First-principles data

Within HSE, Zr on Ba's site in rhombohedral BaTiO3 (space group R3m) (remark: not converged with the cell's size) is found to have an emission width at 300 K (hole capture at charge +1) of 0.67 eV.